When rhombohedral ordered Na₀.₅Li₀.₅NbO₃ (R3, no. 146) is calculated with GGA-PBEsol, the mean atomic volume is 11.4 Å³/atom. When InGaAs2 (P-4m2) (on the lattice of InGaP2) is calculated with GGA-PBE, the B_0 is 91 GPa.